First-principles data

compound, space group, system, method, density of states within about 0.4 eV of the Fermi level [states/eV per atom]
HfNb2Ti3C6, C2/m, "Cl substituting for C (site 2 of 2), 1 in 18", r2SCAN+SOC, 0.267